formula, symmetry, theory, result, expt.
Sc4SeS2, R-3m, DFT (r2SCAN), (ρλ)_max (worst transport axis) 75.5 ×10⁻¹⁶ Ω m², -
TiRu3Ga2, P4/mmm, DFT (r2SCAN), electron occupation of the 4p subshell per gallium atom 2.1; DOS-weighted average of E − EF over occupied Ga 4p states -3.78 eV, -
Cs2Y2UTe6, C2/m, r2SCAN+rVV10, hole effective mass along [010] 5.5 m_0; mh* (7° from a) 9.8 m_0; m* of holes at 7° from the normal to (001) 33 m_0, -
La2YNi2B2N3, I4/mmm, DFT (r2SCAN), bare conduction-electron plasma energy Ep 3.88 eV; lowest bare plasma energy over all polarisations 2.70 eV; energy of the lowest-lying plasmon 13.05 eV; solar absorptance αs (opaque) 56 %; visible transmittance T_vis at a film thickness of 10 nm 44 %; energy width ΔE of the hyperbolic window 0.00 eV, -
Hf2WGa2, P4/mbm, DFT (r2SCAN), average Bader volume of Hf 14.3 Å³; average Bader volume of W 22.8 Å³; average Bader volume of Ga 17.9 Å³, -
HfZrCo, Ima2, DFT (r2SCAN), "plasma frequency ωp 2.56 eV; vF,rms 2.47 ×10⁵ m/s; electrical resistivity times electron MFP 19.6 ×10⁻¹⁶ Ω m²; smallest principal plasma frequency 2.54 eV; largest principal value of ωp 2.60 eV; ρλ product along the best axis 18.8 ×10⁻¹⁶ Ω m²", -
PuP, Fm-3m, DFT (r2SCAN), total magnetic moment per atom 2.50 μB/atom, "saturation moment per atom 0.25 μB (NaCl type, approximate)"
Li3Cu2F7, Cmc2_1, DFT (r2SCAN), density of states effective mass for electrons 17 m_0; conduction-band effective DOS at 300 K 1.7e+21 cm⁻³; separation between the lowest conduction band and the next one of the same spin 0.00 eV; hole mass 24 m_0; density-of-states mass md* for holes 23 m_0; VB effective density of states at 300 K 2.7e+21 cm⁻³, -